Ga vacancy near the Al2O3/In0.5Ga0.5As(001) (As-terminated) interface, depth 5.4 Å into In0.5Ga0.5As from interface 1 (top As-terminated In0.5Ga0.5As(001)/Al2O3 interface), bonded to 4 As / HISS (remark: one site in one model; not converged with the cell's size; the same calculation in HSE06 missed its lab check) / spacing of the (q/q−1) and (q+1/q) charge transition levels, U_eff = ε(q/q−1) − ε(q+1/q), at q = -2: 0.03 eV
O_i point defect near the interface of a-HfO2 on a-In2O3, d = 2.5 Å from interface 1 into a-HfO2, first shell: 2 Hf / 1 O (charge +2), 3 Hf (charge -2) / HSE06 (remark: one site in one model; the defect moves or rebonds away from this site; this method missed its lab check) / spacing of the (q/q−1) and (q+1/q) charge transition levels, U_eff = ε(q/q−1) − ε(q+1/q), at q = 0: 1.16 eV
O_i point defect near the interface of a-ZrO2 on a-Al2O3, in a-Al2O3, 1.5 Å from interface 1, bonded to 1 Al + 3 Zr for q = +2 and 3 Al + 1 Zr for q = -2 / r2SCAN (remark: one site in one model; the defect moves or rebonds away from this site; its depth differs with its charge; the same calculation in HSE06 missed its lab check) / spacing of the (q/q−1) and (q+1/q) charge transition levels, U_eff = ε(q/q−1) − ε(q+1/q), at q = +1: -0.87 eV
O interstitial near the Al2SiO5/GaN(0001) interface, 5.4 Å into the GaN from interface 2, the N face, (000-1), of GaN against Al2SiO5, bonded to 4 Ga at charge +2, bonded to 3 Ga at charge -2 / HISS (remark: one site in one model; includes a wider rearrangement of the stack; the defect moves or rebonds away from this site; the same calculation in HSE06 missed its lab check) / spacing of the (q/q−1) and (q+1/q) charge transition levels, U_eff = ε(q/q−1) − ε(q+1/q), at q = +1: 0.18 eV / spacing of the (q/q−1) and (q+1/q) charge transition levels, U_eff = ε(q/q−1) − ε(q+1/q), at q = 0: 2.12 eV